TiSi2 (Fddd, orthorhombic), unsupported Ø 1 nm nanowire with [001] axial orientation, made, a < b < c setting, 48 atoms per wire unit cell, composition Ti16Si32, T = 300 K, transport along the wire axis by PBEsol on rescaled r2SCAN geometries (remark: not checked against measurements; partly reconstructed from the ideal cut; functionals differ widely on its moments) => conductivity normalised by its bulk value at the same constant τ 0.0511